Calculated properties

At the r2SCAN level, TiTaP2 (P-3m1) shows a reflectance (450 nm) of 47 %, a reflectance (550 nm) of 50 %, a reflectance (633 nm) of 52 % and a reflectance (650 nm) of 52 %.
According to r2SCAN, Sr3Zn4In2 (C2/m) has a reflectance (450 nm) of 45 %, a reflectance (550 nm) of 58 %, a reflectance (633 nm) of 64 % and a reflectance (650 nm) of 64 %.